Computed values

formula & space group & functional & remark & result \\
\hline
rhombohedral KAg$_3$GaTa$_3$O$_{12}$ (10-11) surface & R-3m & r2SCAN & perhaps lowered by a distortion & surface energy 0.3 J/m² \\
rhombohedral TmCuO$_2$ & R-3m & r2SCAN & - & shear modulus 40 GPa; Young's modulus 111 GPa \\